Calculated properties

amorphous InGaZnO4 of low density (5.24 g/cm³), O atom (bonded to 2 In and 2 Zn; 3.01 Å from the defect) at an O vacancy holding two H (charge 0; as two H on metals; the missing O was bonded to 1 In, 1 Ga and 1 Zn; nearest metals Ga at 1.7 Å, Zn at 1.8 Å, In at 2.7 Å, Zn at 2.8 Å and In at 3.5 Å) by LAK on r2SCAN geometries (remark: such values missed their lab check; a learned potential made the glass) => C_Q (e²qQ/h) of ¹⁷O 3.01 MHz